DFT results

At the r²SCAN level, a Mg_Si-B_C pair in 4H-carborundum (on the quasi-cubic site of C and the quasi-cubic site of Si, net spin 1 μB at charge +2 and 2 μB at charge +1) (remark: it has rearranged away from the named sites; one charge is never the lowest (negative U); the same atoms are lower as another defect; from an extrapolated curve; such barriers missed their lab check, and real ones can be far lower) shows a classical barrier for electron capture at charge state +2 (configuration-coordinate diagram) of 0.67 eV and a classical hole-capture energy barrier from the crossing of the configuration-coordinate curves, initial charge +1 of 0.43 eV. At the harmonic transition-state theory on RPBE//rev-vdW-DF2 level, the reaction Sc(MeCp)3* → Sc(MeCp)2* + (MeCp)* on Al/Sc-terminated Al3Sc(111) precovered with 15.3 Al per nm² (2.03 nm² cell) (remark: the surface itself rearranges; the barrier may be too high, as the path starts above the reactants' lowest state; only an estimate, as no saddle converged; may be too fast, as any rise to the separated fragments isn't counted) shows a log10(kf/s⁻¹) at 200 °C of -3.0, a log10(kf/s⁻¹) at 300 °C of -0.2 and a log10(kf/s⁻¹) at 400 °C of 1.8. According to HSE06 ΔSCF, an O atom (bonded to 1 H at 0.97 Å and 2 Hf at 2.09 to 2.22 Å; bonded to the added H; 6.0 Å into the amorphous HfO2 from the interface) at an O vacancy with added 2 H (charge +4; 5.3 Å into the amorphous HfO2 from the interface) in a stack of amorphous HfO₂/amorphous InGaZnO₄ heterostructure (remark: atoms' shifts narrowly missed their lab check; one small model of the interface; includes a wider rearrangement of the stack; the passivant doesn't stay bonded at the defect) has a defect-induced shift in the O 1s binding energy of the same atom of 2.37 eV. According to rev-vdW-DF2, Ni(CO)₄ on the Ni-terminated (100) surface of δ-Ni₂Si (axes b < a < c) bearing 7.6 H atoms per nm² (1.05 nm² cell) (remark: the layer rearranges into a higher form than its reference, and a lower one may exist; an adsorbed state may be short-lived; it may split as it lands) has a Bader charge on the adsorbate (net) of -0.33 e, a work function change upon adsorption, ΔΦ of 0.05 eV and an upper end of the adsorbate's harmonic vibrational spectrum of 2060 cm⁻¹. At the PBE0-D3(BJ)//ωB97X-D3(BJ) level, the reaction of SiH₂I₂ with CH₃C(O)OH to form SiHI₂OC(CH₃)(O) and H₂ in the gas phase (remark: the same calculation in ωB97M-V missed its lab check on activation energies) shows an enthalpy of activation at 298 K (singlet pathway, from separated reactants) of 59.3 kJ mol⁻¹. At the PBEsol on HSE06 geometries level, Ga on Mg's site next to a vacancy of Mg in MgO in Fm-3m (charge +1, spin 1, about C2v symmetry, nucleus: Ga with 6 O at 1.97 to 2.10 Å, part of the defect, 3.57 Å from the atom with the most spin) (remark: the isotropic part lacks core polarization) shows an isotropic hyperfine parameter a(⁶⁹Ga) of -5.73 MHz and a dipolar hyperfine coupling T(⁶⁹Ga) (A∥ = A_iso + 2T) of 0.24 MHz. According to RPBE//r²SCAN+rVV10, the reaction Ge2H6(g) + H* → GeH3* + GeH4(g) (exchange with a surface group; the molecule's Ge atom gives one of its own H atoms to the leaving group, and takes the surface's) at a surface Sn atom next to Ge on H-covered Ge(001)-2×1 (2.56 nm² cell) (remark: not checked against measurements; a lower path may exist) has an activation energy from the adsorbed state of 1.24 eV, an ETS relative to separated reactants of 1.58 eV and an overall energy barrier including desorption (largest rise from any state to a later one) of 1.58 eV. According to r²SCAN, an O atom (bonded to 1 In, 1 Ga and 1 Zn; 2.27 Å from the defect) at an O vacancy with one H 2.2 Å away (charge -1; as H on metal; the missing O was bonded to 1 In and 2 Ga; the metals nearest to the vacant site are Ga at 1.0 Å, Ga at 1.8 Å, In at 2.7 Å, In at 3.0 Å and Zn at 3.4 Å) in amorphous phase of In-Ga-Zn-O with 2:1:1 cation stoichiometry (remark: such values missed their lab check; a learned potential made the glass; metals trap two of the electrons, and in HSE06 such forms are almost never as stable as charge +1) has an oxygen-17 quadrupolar coupling C_Q of 1.91 MHz and a η (EFG) of 0.72.